Simulation summary

An inhibitor layer of butylphosphonic acid (bound by BuPO3H2 + OH* → PC4H10O3* + H2O) on OH-terminated amorphous Al₂O₃ (7.2 OH nm⁻²) (inhibitor coverage 0.9 nm⁻² (molecules), 1.11 nm² cell) was studied in r2SCAN+rVV10 (remark: one patch of a glass that a learned potential made; the slab has a lower form), where its mean length of the O-Al bonds to the surface equals 1.96 Å, its mean Bader charge of a molecule's largest adsorbed fragment equals -0.90 e and its change in the cell's dipole moment from the uninhibited surface (positive if its positive end points outward) equals 0.39 e Å.